Computed values

ordered Hf0.5Zr0.5O2 in Pc, Si-W pair (Si_Hf–W_Hf), polar orthorhombic phase, Hf and Zr in alternate (001) planes, charge +1, spin 1/2, about C1 symmetry, nucleus: Hf with 7 O at 2.02 to 2.29 Å, 3.75 Å from the atom with the most spin by r2SCAN on HSE06 geometries => atomic spin population (Voronoi partitioning) 0.004 electrons
zinc blende GaN with Be on 12.5% of the cation sites and Ti on 12.5% of the cation sites, stress-free, one quasi-random Ga36Be6Ti6N48 cell by r2SCAN+rVV10 => CN_eff(N) 3.9, mean bond distance of N to its bonded neighbours 1.920 Å
zinc blende SiC, Mn-on-Si substitution (Mn_Si), 3C polytype, charge +1, spin 1, about Td symmetry, nucleus: Mn with 4 C at 1.92 Å, part of the defect and with the most spin by hybrid DFT (HSE06) (remark: not checked against measurements; may be spin-contaminated) => nuclear quadrupole coupling constant of ⁵⁵Mn 0.00 MHz
amorphous In-Ga-O with In:Ga = 1:5, Ga atom (bonded to 5 O at 1.90 to 2.03 Å) (the higher in coupling of 2 such), quenched sample no. 3, free of defects by LAK on r2SCAN geometries (remark: such values missed their lab check; a learned potential made the glass) => nuclear quadrupole coupling constant C_Q of ⁷¹Ga -14.8 MHz
a-InGaZnO4, O atom (of those within 4 Å) whose 1s level changes most at an O vacancy (charge +2) by LAK ΔSCF on r2SCAN geometries (remark: not checked against measurements; a learned potential made the glass; without the cell's charged background, about 0.2 eV higher per unit of positive charge; some sites include a lasting rearrangement of the glass) => O 1s XPS binding-energy shift from the element's average in the defect-free film (mean over the 3 sites 3-fold coordinated by In) 0.12 eV, ΔBE(O 1s) vs. the defect-free film's O mean, avg. of the 7 sites bonded to 1 In + 2 Ga 0.52 eV, mean O 1s core-level binding-energy shift over the 8 sites bonded to 1 In, 1 Ga and 1 Zn (relative to the O mean in the defect-free film) 0.28 eV, mean O 1s core-level binding-energy shift over the 11 sites bonded to 1 In, 1 Ga and 2 Zn (relative to the O mean in the defect-free film) 0.62 eV
solid Fe(C5Me5)(C4H4N) (C4H4N has SMILES c1cc[n-]c1), molecular crystal, space group P21/c, 4 formula units per primitive cell, an ordered model of a disordered crystal by r2SCAN-D4//rev-vdW-DF2 (remark: the same calculation in rev-vdW-DF2 missed its lab check on differences between like compounds) => static-lattice sublimation energy 90.3 kJ/mol, enthalpy change on sublimation at 298 K 84.6 kJ/mol, van der Waals (D4) contribution to the static-lattice sublimation energy 59.2 kJ/mol
fluorinated α-Al2O3(0001), with 5.1 terminal F and 5.1 bridging F per nm², etch step *AlF2 + *O + HF(g) + H2O(g) → *AlF2-F + *O-H + H2O(g) (HF splitting its H-F bond over AlF2 and O, with H2O as the proton's relay), 1.37 nm² cell by r2SCAN+rVV10 (remark: not checked against measurements; a barrierless path may exist; a better way to the gas may need less; a higher saddle may lie on the way; no saddle was found; other bonds change too; the product isn't quite the equation's) => activation barrier with respect to the path's initial configuration 1.87 eV
clean GaAs(110) surface, As atom (bonded to 3 H, and to Ga of the surface) of intact adsorbed AsH3, adsorption density 0.74 nm⁻² by HSE06 ΔSCF on r2SCAN+rVV10 geometries (remark: its lab check passed, but had no case like this) => E_B(As 3d5/2) − E_B(substrate As 3d5/2) 2.43 eV
low-cristobalite SiO2(101) (single-silanol coverage: 4.9 nm⁻²), band of the antisymmetric Mo-Cl stretch of Cl bonded to Mo (the higher in wavenumber of 2 such; one mode per cell) at the reacting site after the step O-MoCl4* + SiH4 → O-MoHCl3* + SiH3Cl (earlier: MoCl5 binds at O-H and loses Cl as HCl), cell area 1.6 nm² by r2SCAN+rVV10 (remark: noisy force constants; the product may have lower forms) => bond-projected interatomic force constant in Cartesian coordinates 12.2 eV/Å²
hydroxylated hexagonal-phase La2O3 (0001) (OH coverage = 10.0 nm⁻²), reaction O-H* + O-Ta(NMe2)4* → (O)2Ta(NMe2)3* + HNMe2 (later ligand exchange; following O-H* + Ta(NMe2)5 → O-Ta(NMe2)4* + HNMe2; the grafted Ta is bonded to one O of the surface), 1.20 nm² surface cell by HSE06-D3(BJ)//r2SCAN+rVV10 (remark: r2SCAN+rVV10 missed its lab check on barriers) => forward activation energy 0.33 eV, reverse activation energy from an intermediate 0.25 eV
amorphous Si3N4 with one added Hf atom, total charge 0, sample mean over the set of cells by r2SCAN+rVV10 on r2SCAN geometries (remark: not checked against measurements; a learned potential made the glass; the guest binds to a flaw of the glass in some cells; a lower path may be missing) => migration barrier over 10 Å from the lowest-energy site 5.87 eV
diamond cubic Si, S-Ni pair (S_Si–Ni_i), charge +1, spin 1/2, about C1 symmetry, nucleus: Si with 4 Si at 2.35 to 2.37 Å, 4.79 Å from the atom with the most spin by hybrid DFT (HSE06) => atomic spin population (Voronoi partitioning) 0.022 electrons, net s-electron spin within the atom's projector augmented-wave sphere 0.004 electrons, p-projected spin magnetization within the atom's PAW sphere 0.007 electrons
α-quartz GeO2 in P3121, Al-vacancy pair (Al_Ge–V_O), q = +1 by DFT (r2SCAN) => q_Bader(O) for one atom 3.2 Å from the defect center (higher of 2 distinct values at this distance) -1.26 e, Bader effective charge of an individual O atom at a distance of 3.5 Å from the defect center -1.26 e, Bader effective charge of an individual Ge atom at a distance of 3.6 Å from the defect center 2.51 e, Bader effective charge of an individual Ge atom at a distance of 3.9 Å from the defect center 2.47 e, Bader effective charge of an individual Ge atom at a distance of 4.2 Å from the defect center 2.51 e, Bader effective charge of an individual O atom at a distance of 4.3 Å from the defect center -1.27 e
HfO2:Lu (Pca2₁, 6.25% cation-site substitution, 1.56% of O sites vacant for charge balance), in-plane lattice fixed to the polar phase's (001) plane at 0% biaxial strain, most stable orientation of this phase, one Hf30Lu2O63 special quasirandom structure by HSE06 on r2SCAN+rVV10 geometries (remark: not checked against measurements) => highest occupied energy level vs. that of the ferroelectric Pca2_1 film, aligned on the anions 0.00 eV, anion-aligned conduction band edge, with the polar Pca21 film's conduction band edge as zero 0.00 eV
amorphous In-Ga-O with In:Ga = 2:1, O atom (bonded to 3 In and 1 Ga; 2.94 Å from the defect) at interstitial H (charge +1; as a hydroxyl; nearest metals In at 2.6 Å, In at 2.6 Å, In at 2.8 Å, Ga at 2.8 Å and Ga at 3.0 Å) by DFT (r2SCAN) (remark: such values missed their lab check; a learned potential made the glass) => ¹⁷O NMR quadrupolar coupling parameter C_Q -2.64 MHz, electric field gradient asymmetry parameter 0.87
HfB2 in P6/mmm, Pt diffusing interstitially by DFT (r2SCAN) (remark: not checked against measurements) => E_m in the (001) plane 4.69 eV, upper-bound activation energy for migration in three dimensions 4.93 eV, energy of the true interstitial relative to the lowest-energy configuration, in which it occupies a host site 4.32 eV, migration barrier for purely interstitial diffusion, without occupying a host lattice site 0.36 eV
wurtzite GaN in P63mc, B on Ga's site next to Mn on Ga's site, charge -1, C1 symmetry, local vibrational mode: the 7th highest of 7, in a phonon gap by DFT (r2SCAN) (remark: its lab check passed, but had no case like this) => change in harmonic wavenumber when the defect's boron-11 atom is replaced by boron-10 4.0 cm-1
amorphous oxide with a metal composition of In:Ga:Zn = 3:2:1, O atom (bonded to 2 In and 1 Ga; 3.15 Å from the defect) at an O vacancy (charge 0; the missing O was bonded to 3 In and 1 Ga; nearest metals In at 1.9 Å, In at 2.1 Å, In at 2.4 Å, Ga at 2.4 Å and Ga at 3.7 Å) by HSE06 on r2SCAN geometries (remark: such values missed their lab check; a learned potential made the glass; it may ionize in a larger cell) => ¹⁷O NMR quadrupolar coupling parameter C_Q 5.19 MHz
α-Ga2O3 in space group R-3c with Ge on 1.56% of its Ga sites, N(Ge) = 6.5×10²⁰ cm⁻³, without spin-orbit coupling, periodic arrangement of neutral dopant atoms, undoped bulk r2SCAN cell dimensions by DFT (r2SCAN) (remark: not checked against measurements) => Fermi-surface band velocity as a fraction of the undoped band's, corrected for folding by the dopant superlattice 1, Bloch character of the unfolded band at the Fermi energy 97 %, Ge contribution to the band at the Fermi level 2.6 %, site-projected band weight at the Fermi surface (replaced atom, before doping) 0.8 %
o-HfO2 in Pca21, Ta-on-Hf substitution (Ta_Hf), charge -1, spin 1, about C1 symmetry, nucleus: Hf with 7 O at 2.05 to 2.23 Å, 3.42 Å from the atom with the most spin, mean of 2 alike by hybrid DFT (HSE06) (remark: hardly checked against measurements for such a metal; the electron may be partly the host's own; the isotropic part lacks core polarization) => ¹⁷⁷Hf isotropic hyperfine parameter a_iso 8.03 MHz, ¹⁷⁷Hf anisotropic hyperfine parameter b (A∥ = a + 2b) -0.23 MHz
interstitial hydrogen in amorphous indium gallium zinc oxide (In:Ga:Zn = 4:1:1), E_F = E_CBM, μ = ½E(H2) by hybrid DFT (HSE06) (remark: a learned potential made the glass; not checked against measurements) => root-mean-square deviation of the formation energy from its site average, charge +1 0.23 eV
prereaction complex for the ligand exchange MoOCl3(g) + Al(C2H5)3(g) → MoO(C2H5)Cl2(g) + Al(C2H5)2Cl(g), doublet spin state by PBE0-D3(BJ)//ωB97X-D3(BJ) (remark: not checked against measurements) => enthalpy minus the summed enthalpies of the isolated reactants, all at 298 K -51.5 kJ/mol
La:HfO2, monoclinic P21/c, with La on 6.25% of cation sites, compensating V_O on 1.56% and uncompensated V_O on 1.56% of O sites, unstressed, disorder represented by a single Hf30La2O62 quasirandom cell by DFT (PBEsol) (remark: not checked against measurements) => energy difference from the polar Pca2_1 phase, E − E(Pca2_1) -31.5 meV per formula unit
HfO2-on-silicon system with (001) substrate orientation, Si dangling bond (backed by three Si) with added F (charge 0; 0.1 Å into the amorphous HfO2 from the interface; nearest its centre are F at 0.8 Å, Si at 0.8 Å and Si at 2.7 Å) in a stack by PBEsol on HSE06 geometries (remark: atoms' shifts narrowly missed their lab check; one small model of the interface) => Hf 4f ΔBE due to the defect (initial state, single atom, r = 3.7 Å from the defect centre) 0.03 eV, O 1s ΔBE due to the defect (initial state, single atom, r = 3.7 Å from the defect centre) -0.01 eV, Si 2p ΔBE due to the defect (initial state, single atom, r = 3.8 Å from the defect centre) 0.04 eV, average initial-state Si 2p BE shift due to the defect for 2 atoms 4.0 Å from its center 0.03 eV, Si 2p ΔBE due to the defect (initial state, single atom, r = 4.1 Å from the defect centre) 0.07 eV, O 1s ΔBE due to the defect (initial state, single atom, r = 4.1 Å from the defect centre) -0.02 eV
the reaction HI* → H* + I* on Mo/Si-terminated tetragonal MoSi2(110) by optB88-vdW//rev-vdW-DF2 (remark: the same calculation in rev-vdW-DF2 missed its lab check) => forward barrier E_a,fwd, referenced to the adsorbed reactant 0.13 eV, energy of the activated complex relative to the reactant in the gas phase -0.68 eV
single oxygen vacancy with 2 extra H near the amorphous SiO2/amorphous InGaZnO4 heterointerface (model 2), 1.2 Å deep in a-InGaZnO4, measured from interface 1 by hybrid DFT (HSE06) (remark: one site in one model; the defect moves or rebonds away from this site; an unsure charge correction; a lower structure may be missing; the passivant doesn't stay bonded at the defect; not checked against measurements) => energy change on passivation, atoms exchanged with H2 molecules, Fermi level at midgap of amorphous InGaZnO4 (negative if exothermic) -2.95 eV
amorphous oxide with a metal composition of In:Ga:Zn = 1:4:1, O atom (bonded to 3 Ga at 1.87 to 1.99 Å), quenched sample no. 4, free of defects by r2SCAN with semicore states (remark: such values missed their lab check; a learned potential made the glass) => ¹⁷O NMR quadrupolar coupling parameter C_Q 4.73 MHz
SiFCH3(ads) on CoSi2(110) with Co/Si termination by rev-vdW-DF2 (remark: this method missed its lab check) => E_form using CH4, SiH4, HF and H2 gases as references -1.69 eV
bond scission in SiH2I2* yielding SiHI2* + H* on Si-terminated NbSi2(10-12) after adsorption of an additional 13.7 Si atoms nm⁻², surface cell area 1.53 nm² by optB88-vdW//rev-vdW-DF2 (remark: the same calculation in rev-vdW-DF2 missed its lab check on clean surfaces' barriers; the layer has a lower arrangement that the search missed) => forward barrier E_a,fwd, referenced to the adsorbed reactant 0.58 eV, reverse E_a relative to isolated adsorbed products 1.51 eV, energy of the activated complex relative to the reactant in the gas phase -0.19 eV
rutile SnO2, In-Sb pair (In_Sn–Sb_Sn), charge +1, spin 1/2, about Cs symmetry, nucleus: Sb with 6 O at 1.96 to 2.01 Å, part of the defect, 5.08 Å from the atom with the most spin by DD-PBE0 on HSE06 geometries => e²qQ/h for ¹²¹Sb 67.9 MHz, atomic spin population (Voronoi partitioning) 0.000 electrons
the gas-phase reaction AlCl3(py) → AlCl3 + pyridine, py: pyridine by a collision-limit estimate on ωB97M(2)//PBE0-D3(BJ) (remark: not checked against measurements) => log10 of the upper-bound first-order rate constant (s⁻¹) in the high-pressure limit at 200 °C -0.6, log10 of the upper-bound first-order rate constant (s⁻¹) in the high-pressure limit at 300 °C 2.7
aqueous-phase scission of the silicon–oxygen bond in SiF3-OSi(OH)3 (a molecular model for SiO2) by HF, associative pathway, 4 additional explicit waters, etchant concentration 1 mol/L by PBE0-D3(BJ)/SMD//B3LYP-D4 (remark: this method missed its lab check) => fourth transition-state free energy with respect to infinitely separated reactants (silicon–oxygen bond cleavage, 25 °C) 16.7 kJ/mol, ΔG_PC relative to isolated reactants (T = 25 °C) 1.6 kJ/mol